Computed values

Task: estimate the MACE-MPA-0 (machine-learned potential) result for the Ti-Ir-Ag compound Ti₂IrAg [P4/mmm] (constrained to the Sc₂IrAg lattice).
Answer: min. optical phonon freq. at Γ (imag. as negative) -76.52 cm-1

Task: estimate the GGA-PBEsol result for indium gallium zinc oxide (InGaZnO₄) [R3m] (+1.5% strain along the [11̄00] axis, no transverse cell relaxation).
Answer: min. optical phonon freq. at Γ (imag. as negative) 87.03 cm-1

Q: What does GGA-PBEsol give for barium thallium tantalum oxide (Ba₂TlTaO₆) [Fm3̄m] (ε_[001] = +0.8%, uniaxial)?
A: The min. optical phonon freq. at Γ (imag. as negative) is -116.0 cm-1.

Q: What does HSE give for L12 FePd₃?
A: The min. optical phonon freq. at Γ (imag. as negative) is 133.2 cm-1.

Q: What does HSE give for the Ba-Mg-Cu compound BaMgCu₂ [R3̄m]?
A: The min. optical phonon freq. at Γ (imag. as negative) is 62.04 cm-1.

Task: estimate the GGA-PBEsol result for Cs2SiH6 [Fm-3m].
Answer: min. optical phonon freq. at Γ (imag. as negative) 69.89 cm-1, one-third of the trace of the high-frequency dielectric tensor 3.351, orientationally averaged refractive index in the long-wavelength limit 1.831 and optical birefringence (extraordinary minus ordinary) 0.000

Q: What does r²SCAN give for palladium aluminum oxide (PdAlO₂) [R3̄m]?
A: The min. optical phonon freq. at Γ (imag. as negative) is 175.0 cm-1.

Q: What does GGA-PBEsol give for the Ba-Co-Ga compound Ba₂CoGa [R3m] (ε_[112̄0] = +1%, uniaxial)?
A: The min. optical phonon freq. at Γ (imag. as negative) is 35.61 cm-1.